formula	space group	system	method	result
tetragonal LaYMgAl	P4mm, #99	-	PET-OMat-S (machine-learned potential)	VRH shear modulus G 22.94 GPa; isotropic Young's modulus in the Voigt–Reuss–Hill (VRH) scheme 58.20 GPa; C11 57.25 GPa; C12 35.82 GPa; C13 35.97 GPa; C33 48.38 GPa
tetragonal Co<sub>4</sub>Pt<sub>5</sub>Cu	P4/mmm, #123	(001) biaxial strain, ε = +1%	HSE06	magnetic moment 1.03 μB/atom